## CaCdF4 [I4_1/amd]
DFT-PBEsol results
energy of formation: -3.06 eV/atom

## AlInScY [F-43m]
DFT-r2SCAN results
energy of formation: -0.48 eV/atom

## C4TaTi3 [Pm-3m]
DFT-HSE06 results
remark: doubtful: it includes the strain energy of another functional's geometry
energy of formation: -1.01 eV/atom

## C2RhY [Amm2]
SCAN+rVV10 results
remark: doubtful: it includes the strain energy of another functional's geometry
energy of formation: -0.48 eV/atom

## Ba8GeO16Si3 [Pm]
DFT (LDA) results
remark: doubtful: it includes the strain energy of another functional's geometry
energy of formation: -3.23 eV/atom

## N2TaW [Pmn2_1]
DFT-HSE06 results
remark: doubtful: it includes the strain energy of another functional's geometry
energy of formation: -0.35 eV/atom

## AgBiSn [F-43m]
DFT-r2SCAN results
energy of formation: 0.13 eV/atom

## BeCu2S3SeSi [Cm]
WC results
remark: doubtful: it includes the strain energy of another functional's geometry
energy of formation: -0.57 eV/atom